ScNiB₃ (space group No. 156), (0001)-oriented surface
functional: r2SCAN meta-GGA
adsorption energy of the undissociated H₂O molecule with the r²SCAN meta-GGA: -0.46 eV

Ti₄ZnN₂ (space group No. 63), (130)-oriented surface
functional: r2SCAN meta-GGA
adsorption energy of the undissociated H₂O molecule with the r²SCAN meta-GGA: -0.90 eV